First-principles data

r2SCAN+rVV10 predicts that Mg₁₁HgAs₈ (#5) has a net spin moment of 0.00 μB/atom.